Compound	Symmetry	Case	Method	Remark	Result
InGa2Te4	I-42m, #121	-	DFT-PBEsol	without LO-TO splitting	top zone-centre optical mode 182 cm⁻¹
TiNiSi-type YPdAl	-	(001) face, 3.8 Å slab	HSE03	-	workfunction 2.84 eV